First-principles data

## rhombohedral Hf<sub>2</sub>V<sub>3</sub>Cu (R-3m)
DFT (PBEsol) results
DOS within ~0.2 eV of E<sub>F</sub>: 1.084 states/eV per atom
G<sub>H</sub>: 69.18 GPa
E<sub>Hill</sub>: 181.7 GPa
elastic constant C<sub>11</sub>: 239.9 GPa
elastic constant C<sub>12</sub>: 128.2 GPa
elastic constant C<sub>13</sub>: 107.0 GPa

## rhombohedral dititanium nitride (Ti<sub>2</sub>N) (R-3m), in the unit cell of Hf<sub>2</sub>N
DFT-LDA results
DOS within ~0.2 eV of E<sub>F</sub>: 0.935 states/eV per atom
average v<sub>F</sub>: 2.685 10⁵ m/s

## CsCl-type CoSi (Pm-3m), +2.25% shear strain between [001] and [110]
r2SCAN+rVV10 results
DOS within ~0.2 eV of E<sub>F</sub>: 0.519 states/eV per atom
average v<sub>F</sub>: 2.546 10⁵ m/s
spin polarization around the Fermi energy: -66.63 %
largest on-site spin moment: 0.949 Bohr magnetons
E(ε) − E(0): 1.641 meV per atom
shear stress τ: 2.267 GPa

## Ta2NbIn (P4/mmm)
WC results
DOS within ~0.2 eV of E<sub>F</sub>: 0.563 states/eV per atom

## MgLu3O (Pm-3m)
LAK results
DOS within ~0.2 eV of E<sub>F</sub>: 0.513 states/eV per atom

## orthorhombic WCu<sub>4</sub>Al (Cmmm)
HSE06 hybrid DFT results
DOS within ~0.2 eV of E<sub>F</sub>: 0.389 states/eV per atom

## monoclinic Y<sub>4</sub>In<sub>3</sub>GaSe<sub>2</sub> (Pm)
WC results
DOS within ~0.2 eV of E<sub>F</sub>: 0.243 states/eV per atom

## cubic ScRhPdCd (F-43m)
DFT-LDA results
DOS within ~0.2 eV of E<sub>F</sub>: 0.540 states/eV per atom
average v<sub>F</sub>: 3.791 10⁵ m/s

## rhombohedral Al<sub>4</sub>BAs<sub>3</sub>Bi<sub>2</sub> (R3m)
N12 results
DOS within ~0.2 eV of E<sub>F</sub>: 0.062 states/eV per atom

## FePtPdNi5 (P4/mmm)
r2SCAN meta-GGA results
DOS within ~0.2 eV of E<sub>F</sub>: 0.857 states/eV per atom
spin polarization around the Fermi energy: -61.40 %
largest on-site spin moment: 3.190 Bohr magnetons

## cubic MgZr<sub>3</sub>P (Pm-3m)
WC results
DOS within ~0.2 eV of E<sub>F</sub>: 0.662 states/eV per atom

## tetragonal PdCuSbO (P4/nmm)
WC results
DOS within ~0.2 eV of E<sub>F</sub>: 0.541 states/eV per atom

## tetragonal BaMgGe (P4/nmm)
r2SCAN meta-GGA results
DOS within ~0.2 eV of E<sub>F</sub>: 0.084 states/eV per atom

## hexagonal Ti<sub>6</sub>HfAl (P-6m2), +0.5% (0001) biaxial strain
WC results
DOS within ~0.2 eV of E<sub>F</sub>: 0.941 states/eV per atom

## tetragonal WMoRu<sub>2</sub> (P4/mmm)
r2SCAN meta-GGA results
DOS within ~0.2 eV of E<sub>F</sub>: 0.984 states/eV per atom
average v<sub>F</sub>: 5.386 10⁵ m/s
unscreened plasma energy averaged over polarisation directions: 8.696 eV
in-plane Drude plasma frequency: 9.152 eV
c-axis Drude plasma frequency: 7.703 eV
mean ρ<sub>0</sub> × λ over crystal directions: 4.565 10⁻¹⁶ Ω m²

## orthorhombic Sc<sub>3</sub>GaO (Pmmm)
HSE06 hybrid DFT results
DOS within ~0.2 eV of E<sub>F</sub>: 0.385 states/eV per atom

## hexagonal NiGaO<sub>3</sub> (P6<sub>3</sub>/mmc), -0.5% (11-20) biaxial strain
DFT (PBEsol) results
DOS within ~0.2 eV of E<sub>F</sub>: 0.253 states/eV per atom
spin polarization around the Fermi energy: 98.93 %
largest on-site spin moment: 0.765 Bohr magnetons
E(ε) − E(0): 0.338 meV per atom
mean in-plane stress σ<sub>∥</sub> (positive = tensile): -1.128 GPa

## tetragonal MoFe<sub>3</sub>Si<sub>2</sub> (P4/mmm), +1.6% uniaxial deformation along [001]
vdW-DF-C09 results
DOS within ~0.2 eV of E<sub>F</sub>: 0.628 states/eV per atom
E(ε) − E(0): 3.064 meV per atom
axial stress under uniaxial loading (tensile positive): 4.791 GPa

## hexagonal ScAu<sub>5</sub> (P-62m)
HISS results
remark: doubtful: the average over energy may be far from the value at the Fermi level itself, and can even change the other way
DOS within ~0.2 eV of E<sub>F</sub>: 0.392 states/eV per atom

## monoclinic VTiSiGe<sub>3</sub> (C2)
r2SCAN meta-GGA results
DOS within ~0.2 eV of E<sub>F</sub>: 0.380 states/eV per atom
unscreened plasma energy averaged over polarisation directions: 3.804 eV
mean ρ<sub>0</sub> × λ over crystal directions: 19.07 10⁻¹⁶ Ω m²

## Sr3ZnN (Pm-3m)
PBEsol+D3(BJ) results
DOS within ~0.2 eV of E<sub>F</sub>: 0.715 states/eV per atom

## tetragonal Ni<sub>2</sub>AuIn (P4/mmm)
r2SCAN meta-GGA results
remark: doubtful
DOS within ~0.2 eV of E<sub>F</sub>: 0.328 states/eV per atom
average v<sub>F</sub>: 3.487 10⁵ m/s

## Hf2InS (R3m), on the lattice of Ti2InS
DFT (PBEsol) results
DOS within ~0.2 eV of E<sub>F</sub>: 0.407 states/eV per atom
average v<sub>F</sub>: 4.958 10⁵ m/s
unscreened plasma energy averaged over polarisation directions: 4.157 eV
in-plane Drude plasma frequency: 4.745 eV
c-axis Drude plasma frequency: 2.608 eV
mean ρ<sub>0</sub> × λ over crystal directions: 15.01 10⁻¹⁶ Ω m²

## orthorhombic CoCuPd<sub>8</sub> (Cmmm)
vdW-DF results
DOS within ~0.2 eV of E<sub>F</sub>: 1.559 states/eV per atom
spin polarization around the Fermi energy: -41.15 %
largest on-site spin moment: 2.068 Bohr magnetons

## tetragonal YZnSn<sub>2</sub> (P4/nmm), -0.5% (001) biaxial strain
TM results
DOS within ~0.2 eV of E<sub>F</sub>: 0.406 states/eV per atom

## tetragonal Zr<sub>5</sub>MoSi<sub>4</sub> (P4/m)
HSE06 hybrid DFT results
DOS within ~0.2 eV of E<sub>F</sub>: 0.363 states/eV per atom

## SnSTe (R-3m)
HSE06+D3(BJ) results
DOS within ~0.2 eV of E<sub>F</sub>: 0.184 states/eV per atom

## Sr2NiCuSb2 (P-6m2)
DFT-LDA results
DOS within ~0.2 eV of E<sub>F</sub>: 0.538 states/eV per atom

## BaAgZn2 (Fm-3m), on the lattice of BaMgZn2
optB88-vdW results
DOS within ~0.2 eV of E<sub>F</sub>: 0.896 states/eV per atom
average v<sub>F</sub>: 4.224 10⁵ m/s

## hexagonal ZrAuAg<sub>4</sub> (P6/mmm), in the unit cell of ZrAuZn<sub>4</sub>
r2SCAN meta-GGA results
DOS within ~0.2 eV of E<sub>F</sub>: 0.466 states/eV per atom

## tetragonal Ca<sub>2</sub>Ag (I4/mmm)
BEEF-vdW results
DOS within ~0.2 eV of E<sub>F</sub>: 0.960 states/eV per atom
average v<sub>F</sub>: 4.089 10⁵ m/s
unscreened plasma energy averaged over polarisation directions: 4.418 eV
in-plane Drude plasma frequency: 4.356 eV
c-axis Drude plasma frequency: 4.541 eV
mean ρ<sub>0</sub> × λ over crystal directions: 14.30 10⁻¹⁶ Ω m²

## rhombohedral CoNiSn<sub>4</sub> (R-3m)
HSE06 hybrid DFT results
DOS within ~0.2 eV of E<sub>F</sub>: 0.256 states/eV per atom